When Ba3TaNb4O15 (P4/mbm) is calculated with r2SCAN, the volume is 14 Å³/atom.
When FeRhPt3 (Cmcm) is calculated with r2SCAN, the sizes of spin moments (with spin-orbit coupling, Fe) is 3.48 μB, the sizes of spin moments (with spin-orbit coupling, Rh) is 0.88 μB, the sizes of spin moments (with spin-orbit coupling, Pt) is 0.35 μB and the net spin moment (with spin-orbit coupling) is 5.24 μB per formula unit.
When La3YPt8 (R3m) is calculated with r2SCAN, the formation energy is -1.2 eV/atom.
When NaPb2CrCl8 (P2/m) is calculated with r2SCAN+U+rVV10, the electron effective mass is 5.70 m_e.
We ran r2SCAN on Mo5CrSi2 (P-4m2) and found that its volume is 14 Å³/atom.
We ran r2SCAN+rVV10 on C6H12N2O7P2 (P-1) and found that its electron density of states mass is 9.6 m_e, its effective density of conduction states at 300 K is 7.4e+20 per cm³, its distance to the next conduction band is 0.06 eV, its hole mass is 10 m_e, its hole density of states mass is 7.5 m_e and its effective density of valence states at 300 K is 5.2e+20 per cm³.
We ran r2SCAN on CaAg2Sn2 (I4/mmm) and found that its volume is 24 Å³/atom.
We ran r2SCAN on TiSnO4 (Cmmm) and found that its electron density of states mass is 0.76 m_e, its effective density of conduction states at 300 K is 1.6e+19 per cm³, its distance to the next conduction band is 1.01 eV, its hole mass is 1.7 m_e, its hole density of states mass is 1.7 m_e and its effective density of valence states at 300 K is 5.5e+19 per cm³.